Simulation summary

bare Ru(0001) surface, reaction [C5H14NSi]* + HfCp2Me2 → Me* + [C5H14NSi]Hf(C5H5)2Me* (HfCp2Me2 = bis(cyclopentadienyl)dimethylhafnium) at a full inhibitor layer of (dimethylamino)trimethylsilane (bound by SiMe3(NMe2) → SiC5H14N* + ½ H2; 1.9 per nm²), simulation cell cross-section 1.57 nm²
functional: rev-vdW-DF2//r²SCAN+rVV10
remark: not checked against measurements
reaction energy to the adsorbed products, relative to the separated reactants: 0.28 eV

amorphous SiO2 film surface with an areal OH density of 4.1/nm², reaction O-[C10H23Si]* + MoO2Cl2 → O-MoOCl2(O[C10H23Si])* at a full inhibitor layer of (dimethylamino)dimethyl(octyl)silane (bound by SiMe2(nOct)(NMe2) + H* → SiC10H23* + C2H7N; 2.8 per nm²), simulation cell cross-section 1.45 nm²
functional: ωB97M-V//r²SCAN+rVV10
remark: not checked against measurements; one patch of a glass that a learned potential made; the slab has a lower form
reaction energy to the adsorbed products, relative to the separated reactants: -0.24 eV

amorphous HfO2 film surface with an areal OH density of 6.7/nm², reaction O-H* + HfCl4 → O-HfCl3* + HCl at a full inhibitor layer of CF3C2H4SH (bound by CF3C2H4SH + OH* → C3H4SF3* + H2O; 3.3 per nm²), simulation cell cross-section 1.19 nm²
functional: optB88-vdW//r²SCAN+rVV10
remark: not checked against measurements; one patch of a glass that a learned potential made
reaction energy to the adsorbed products, relative to the separated reactants: -0.72 eV

TiN (100), bare, reaction C2H2N3* + H2 → triazole + H* at a full inhibitor layer of 1,2,4-triazole (bound by triazole → C2H2N3* + ½ H2; 5.6 per nm²), simulation cell cross-section 1.78 nm²
functional: RPBE//r²SCAN+rVV10
remark: r2SCAN+rVV10 missed its lab check on layers' densities and losses
reaction energy to the adsorbed products, relative to the separated reactants: 1.09 eV
reaction energy between isolated reactants and isolated products: 0.44 eV
byproduct desorption energy, E_des: -0.65 eV

wurtzite ZnO(0001) surface hydroxylated with 5.6 OH/nm² at bridging sites, reaction O-[C3H9Si]* + Hf(NMe2)4 → O-Hf(NMe2)3* + [C3H9Si]NMe2 (Hf(NMe2)4 = tetrakis(dimethylamido)hafnium) at a full inhibitor layer of (dimethylamino)trimethylsilane (bound by SiMe3(NMe2) + H* → SiC3H9* + C2H7N; 2.8 per nm²), simulation cell cross-section 1.44 nm²
functional: HSE06-D3(BJ)//r²SCAN+rVV10
remark: not checked against measurements; the polar slab has an unscreened field
reaction energy to the adsorbed products, relative to the separated reactants: 1.67 eV

Si(100)-(2×1), with one OH and one H on each dimer, and every OH on the same side of the row, reaction O-H* + Hf(MeCp)2Me(OMe) → O-Hf(MeCp)2(OMe)* + CH4 (Hf(MeCp)2Me(OMe) = methoxo(methyl)bis(methylcyclopentadienyl)hafnium), 1.18 nm² cell
functional: optB88-vdW//r²SCAN+rVV10
remark: not checked against measurements
reaction energy to the adsorbed products, relative to the separated reactants: -3.00 eV
reaction energy between isolated reactants and isolated products: -2.76 eV
byproduct desorption energy, E_des: 0.24 eV

bare W(110) surface, reaction Mo(cht)(CO)3 → Mo(cht)(CO)2* + CO* (Mo(cht)(CO)3 = tricarbonyl(cycloheptatriene)molybdenum) at a full inhibitor layer of butanal (bound by butanal → C4H7O* + ½ H2; 4.0 per nm²), less one molecule per cell,, simulation cell cross-section 1.48 nm²
functional: optB88-vdW//r²SCAN+rVV10
remark: not checked against measurements; a spectator ligand has slipped on or left its metal; the inhibitors move aside, over an unknown barrier
reaction energy to the adsorbed products, relative to the separated reactants: -2.54 eV

bare Mo(110) surface, reaction [C3H4F3S]* + MoO2Cl2 → Cl* + [C3H4F3S]MoO2Cl at a full inhibitor layer of CF3C2H4SH (bound by CF3C2H4SH → C3H4SF3* + ½ H2; 5.9 per nm²), simulation cell cross-section 1.54 nm²
functional: rev-vdW-DF2//r²SCAN+rVV10
remark: not checked against measurements
reaction energy between isolated reactants and isolated products: 0.80 eV